{"compound": "a Ga vacancy near the interface of pseudomorphic Al0.25Ga0.75N on GaN(0001)", "system": "1.6 Å into the GaN from interface 2, the N face, (000-1), of GaN against Al0.25Ga0.75N, at a site bonded to 4 N", "method": "DFT-r2SCAN", "remark": "one site in one model; a metastable level in HSE06; a broken-symmetry spin state; the same calculation in HSE06 missed its lab check", "transition level above valence band of GaN (+1/0) [eV]": 0.04}
{"compound": "near-interface V_Ga-2H complex at Al₂SiO₅ on GaN(0001)", "system": "in the GaN, 3.5 Å away from interface 1 with Al₂SiO₅, gallium face (0001)", "method": "DFT-r2SCAN", "remark": "one site in one model; includes a wider rearrangement of the stack; an unsure charge correction; the same calculation in HSE06 missed its lab check", "transition level above valence band of GaN (+4/+3) [eV]": 0.19, "transition level above valence band of GaN (+3/0) [eV]": 0.67, "transition level above valence band of GaN (+3/-1) [eV]": 0.71}
{"compound": "near-interface V_N, Si₃N₄ on the polar faces of GaN", "system": "1.4 Å inside the a-Si₃N₄ layer, measured from interface 2 with the N-face (000-1) of GaN", "method": "HISS", "remark": "one site in one model; the same calculation in HSE06 missed its lab check", "transition level above valence band of GaN (+1/-1) [eV]": 3.11}
{"compound": "a Ga vacancy with added 2 H near the interface of Al2O3 on GaN(0001)", "system": "0.8 Å into the GaN from interface 1, the Ga face, (0001), of GaN against Al2O3", "method": "DFT-r2SCAN", "remark": "one site in one model; a metastable level in HSE06; the same calculation in HSE06 missed its lab check", "transition level above valence band of GaN (0/-1) [eV]": 0.48}
{"compound": "O vacancy with 2 H atoms added near the interface between SiO₂ and GaN(1-100)", "system": "a-SiO₂ side of interface 1, d = 0.7 Å", "method": "DFT-r2SCAN", "remark": "one site in one model; includes a wider rearrangement of the stack; the same calculation in HSE06 missed its lab check", "transition level above valence band of GaN (+2/0) [eV]": 1.79}
{"compound": "interstitial H near the interface of HfO2 on GaN(0001)", "system": "2.5 Å into the GaN from interface 1, the Ga face, (0001), of GaN against HfO2, bonded to 1 N at charge +1, bonded to 3 Ga at charge -1", "method": "HISS", "remark": "one site in one model; the same calculation in HSE06 missed its lab check", "transition level above valence band of GaN (+1/-1) [eV]": 3.34}